Formula & Case & Functional & Remark & Rh-Cl distance in the transition state (breaking bond) [Å] & Magnitude of the transition state's imaginary frequency (rigid slab) [cm-1] & Net Bader charge on the adsorbate in the transition state [e] & Zero-point correction to the forward barrier [eV] \\
\hline
loss of one Cl atom from adsorbed RhCl3 to the Rh(111) surface, leaving RhCl2* and Cl*, at an oxygen precoverage of 9.9 atoms per nm² & slab area 1.01 × 10⁻¹⁴ cm² per cell & rev-vdW-DF2 & the layer rearranges into a higher form than its reference, and a lower one may exist; the search may have missed a lower arrangement of the layer & 2.81 & 70 & -0.19 & -0.03 \\